First-principles data

crystal  symmetry  case  method  remark  E_f [eV]
rhombohedral Ag6TeO8  R-3  V(O)× center (next to 1 O), pure-element reservoirs, 30-atom supercell  PBEsol  -  0.1
orthorhombic Au3Ag  Cmmm  V(Au)× center (next to 4 Ag and 8 Au), gold-rich, 32 atoms/cell  WC  doubtful: it includes the strain energy of another functional's geometry  1.2
monoclinic GaB2P3  Cm  V(P)× center (site 1 of 6), pure-element reservoirs, 24-atom supercell  SOGGA  doubtful: the cell, or its vacuum, may be too small for this result  4.3
tetragonal Rb2WClBr5  I4mm  V(W)× center, pure-element reservoirs, 36-atom supercell  HSE06  doubtful: it includes the strain energy of another functional's geometry  2.4
rhombohedral Mg4Ag3  R-3  V(Mg)× center (next to 7 Ag and 7 Mg), silver-rich, 28 atoms/cell  TM  doubtful: it includes the strain energy of another functional's geometry  0.3
monoclinic ScIn2Al2N5  Cm  V(In)× center (site 1 of 2), pure-element reservoirs, 30-atom supercell  r²SCAN  -  4.6
trigonal YSc3Al2N6  P-3m1  V(N)× center (next to 3 Al and 3 Y), pure-element reservoirs, 48-atom supercell  r²SCAN  -  3.8
orthorhombic CoGeTe  Pbca  V(Co)× center, pure-element reservoirs, 24-atom supercell  SevenNet-l3i5 (machine-learned potential)  -  1.1
trigonal InAl2As3  P3m1  V(Al)× center (site 4 of 4), pure-element reservoirs, 36-atom supercell  PET-OMat-S (machine-learned potential)  -  2.6
monoclinic BaThP2O8  C2/c  V(O)× center (site 2 of 4), pure-element reservoirs, 48-atom supercell  r2SCAN+D4  -  5.1
monoclinic Zr8C3N5  Cm  V(N)× center (site 4 of 5), pure-element reservoirs, 48-atom supercell  r2SCAN+rVV10  -  3.5
TaPt  Pmma  neutral Pt-on-Ta antisite (site 1 of 2), 24-atom cell, Ta-rich  PBEsol  -  1.8
tetragonal MoPd6Zn  P4/mmm  B(i)× center, pure-element reservoirs, 32-atom supercell  PET-OMat-S (machine-learned potential)  -  0.4
orthorhombic TiNi2CuAl2  Amm2  Cu(Ti)× center, pure-element reservoirs, 24-atom supercell  PET-OMAD-S (machine-learned potential)  -  0.1
SrGa2O4  I-42d  neutral Sr interstitial, 28-atom cell, from the pure elements  r²SCAN  -  2.4
InGaAl3P5  Cm  neutral P vacancy (site 3 of 5), 30-atom cell, from the pure elements  PET-OMat-S (machine-learned potential)  -  4.0
HfCo2Al  Fm-3m  neutral Co vacancy, 32-atom cell, from the pure elements  MACE-MPA-0 (machine-learned potential)  -  1.1
Sr2ScRuO6  C2/m  neutral O interstitial, 30-atom cell, from the pure elements  r2SCAN+D3(BJ)  not the ground state  1.5
trigonal AuAgCuIn  P3m1  Cu(Ag)× center, pure-element reservoirs, 36-atom supercell  r²SCAN  doubtful: the cells may differ in a second way, such as a distortion that only some of them made, so their differences needn't come from the stated change  0.3
monoclinic In5Sn2  C2/m  V(Sn)× center, indium-rich, 28 atoms/cell  r2SCAN+SOC  doubtful: it includes the strain energy of another functional's geometry  0.1
tetragonal Sr2MgAg4Ga3  P-4m2  Mg(Ag)× center (site 1 of 3), pure-element reservoirs, 30-atom supercell  r2SCAN+D3(BJ)-ATM  -  0.0
cubic CsBaIrH6  F-43m  V(Cs)× center, pure-element reservoirs, 72-atom supercell  PBEsol  -  3.4
monoclinic BaH2O7Br2  C2/c  O(i)× center, pure-element reservoirs, 24-atom supercell  r²SCAN  -  1.1
tetragonal MgPd5Ga2  I4/mmm  Mg(Ga)× center, pure-element reservoirs, 32-atom supercell  PET-MAD-S 1.6 (machine-learned potential)  -  0.0